First-principles data

At the r2SCAN level, Ca2RuNbO6 (space group P21/c) shows a shear modulus of elasticity of 84 GPa and a tensile modulus of 219 GPa.
At the r2SCAN level, NaCa3SbO6 (space group R-3c) shows an average volume per atom of 13 Å³/atom.
At the r2SCAN level, the (10-10) surface of Zr5Al3C (space group P63/mcm) (remark: on (10−10), next to Zr) shows a r2SCAN E_act for H2O_ads dissociation of 0.30 eV and a r2SCAN transition-state energy for H2O dissociation of -0.64 eV.
According to derived from HSE06, and from the study of doping limits (r²SCAN+rVV10, against HSE06's band edges), K9Sb3H5F (space group P4mm) has an energy difference between the n-type and p-type doping limits of 1.11 eV.
According to r2SCAN, the (10-12) surface of Sc4B2N3 (space group P-3m1) has an E_surf of 1.9 J m⁻².
At the r²SCAN+rVV10 level, LiPbZnTaO6 (space group R3) shows a magnetic moment per atom of 0.0 Bohr magnetons per atom.
According to r2SCAN, Rb2Ti2Nb5O10 (space group I4/mmm) has a crystal density of 5.53 g/cm³, a formation energy with respect to competing phases of 65 meV/atom, a cohesive energy of the solid of 6.24 eV/atom and a total DOS at the Fermi energy of 0.17 per eV per atom.
At the r2SCAN level, CaTa2O4 (space group Pbcm) shows a calculated VBM–CBM gap of 1.7 eV.